Calculated properties

| crystal | system | method | remark | core-level Ta 4f binding-energy shift (relative to Ta on W's site at charge -1) [eV] |
|---|---|---|---|---|
| 2H-WS$_{2}$ | N substitutional on S paired with a Ta substitutional on W, 2H polytype, at the measured lattice, charge 0, atom: Ta with 1 N at 2.03 Å and 5 S at 2.45 to 2.48 Å, part of the defect | HSE06 ΔSCF on r2SCAN geometries | such values missed their lab check, which had only other elements; the frozen core may make Ta's shifts 10 to 20% too large | 0.50 |